First-principles data

At the a hydrogen-like model (on r²SCAN+rVV10's band mass) level, Cu vacancy in CuAlSeS (I212121) (remark: a hydrogen-like estimate) shows an acceptor charge transition level referenced to the VBM of 0.15 eV and an energy separation between the deepest defect level and the nearest band edge of 0.15 eV.